Calculated properties

crystal & symmetry & theory & ΔE$_f$ [eV atom⁻¹] \\
\hline
BaRu$_2$Sn$_2$ & Fddd & DFT (r2SCAN) & -0.27 \\